* TiO2 [I41/amd], anatase structure, in shear on (010) along [100], other stresses relaxed: r²SCAN ΔV/V_0 at shear strain γ = 1.4% 0.0 %, ΔV/V_0 at shear strain γ = 3.5% 0.0 %, ΔV/V_0 at shear strain γ = 7% 0.0 %, ΔV/V_0 at shear strain γ = 10.5% -0.1 %, ΔV/V_0 at shear strain γ = 14% -0.1 %
* amorphous In-Zn oxide (In:Zn = 1:5), O atom (neighbours Zn at 1.97 Å (which has 4 O), Zn at 2.01 Å (4 O), Zn at 2.02 Å (3 O), Zn at 2.06 Å (5 O); 2.65 Å from the defect) at an O vacancy holding one H (charge -1; as H on metal; the missing O was bonded to 1 In and 3 Zn; nearest metals Zn at 1.8 Å, Zn at 2.0 Å, Zn at 2.2 Å, In at 2.7 Å and Zn at 3.0 Å): r2SCAN ΔSCF (remark: not checked against measurements; a learned potential made the glass; it may ionize in a larger cell; metals trap two of the electrons, and in HSE06 such forms are almost never as stable as charge +1; includes a lasting rearrangement of the glass; without the cell's charged background, about 0.2 eV higher per unit of positive charge) E_B(O 1s) − ⟨E_B(O 1s, defect-free film)⟩ 0.08 eV
* formation of MoI* and NH* from Mo(NH)I* on the Mo/N-terminated (001) facet of β-phase Mo2N: harmonic transition-state theory on r2SCAN+rVV10//rev-vdW-DF2 (remark: the same calculation in rev-vdW-DF2 missed its lab check on barriers; a lower path, on which other bonds change too, may exist) log10 of the reverse rate coefficient in s⁻¹ per surface site at 300 °C, for unit coverages of the reacting species 6.4
* NiAl [Pm-3m], randomly placed Mg atoms on Al sites, 6.1 per 100 lattice sites, or 12% of the Al sites, atoms at rest, averaged over directions: PBEsol + Kubo-Greenwood electrical resistivity in the T → 0 limit 3.9 μΩ·cm, residual resistivity per unit defect concentration 0.64 μΩ cm per % of sites